DFT results

## BaPdIn4 [Pmma]
r2SCAN results
first-neighbor distance r(Pd–In): 2.63 angstrom
first-neighbor distance r(Ba–Pd): 3.47 angstrom

## C12H12N2O6 [P-1]
r²SCAN+rVV10 results
first-neighbor distance r(H–O): 1.03 angstrom
first-neighbor distance r(H–N): 1.04 angstrom
first-neighbor distance r(C–H): 1.08 angstrom
first-neighbor distance r(C–O): 1.22 angstrom

## Cu5Au2Ga2 [P-1]
r2SCAN results
first-neighbor distance r(Cu–Ga): 2.43 angstrom
shortest Cu–Cu bond length: 2.46 angstrom
first-neighbor distance r(Au–Ga): 2.57 angstrom

## Mg30MnSnO32 [P4/mmm]
r²SCAN+U results
first-neighbor distance r(Mg–O): 1.95 angstrom
first-neighbor distance r(Mn–O): 2.00 angstrom
first-neighbor distance r(Sn–O): 2.26 angstrom

## TiPt3 [P63/mmc]
r2SCAN results
first-neighbor distance r(Ti–Pt): 2.76 angstrom

## Na3MnV3S8 [R-3m]
r2SCAN results
first-neighbor distance r(Mn–S): 2.39 angstrom
first-neighbor distance r(V–S): 2.44 angstrom
first-neighbor distance r(Na–S): 2.83 angstrom

## Na2NpHfS4 [P2/m]
r2SCAN results
first-neighbor distance r(Hf–S): 2.60 angstrom
first-neighbor distance r(Np–S): 2.78 angstrom
first-neighbor distance r(Na–S): 2.80 angstrom

## Sr2AgAu6Si [C2/m]
r2SCAN results
first-neighbor distance r(Au–Si): 2.47 angstrom
first-neighbor distance r(Ag–Au): 2.74 angstrom
first-neighbor distance r(Sr–Au): 3.23 angstrom

## CoGe3 [Cmce]
r2SCAN results
first-neighbor distance r(Co–Ge): 2.40 angstrom
shortest Ge–Ge bond length: 2.47 angstrom

## CsYMnI6 [P312]
r²SCAN+U+rVV10 results
first-neighbor distance r(Mn–I): 2.92 angstrom
first-neighbor distance r(Y–I): 3.02 angstrom
first-neighbor distance r(Cs–I): 3.78 angstrom

## Ca3La2Sn4 [P2_1/c]
r2SCAN results
shortest Sn–Sn bond length: 2.91 angstrom
first-neighbor distance r(Ca–Sn): 3.15 angstrom
first-neighbor distance r(La–Sn): 3.33 angstrom

## CuZrF6 [I4/mmm]
r2SCAN results
first-neighbor distance r(Cu–F): 1.92 angstrom
first-neighbor distance r(Zr–F): 1.98 angstrom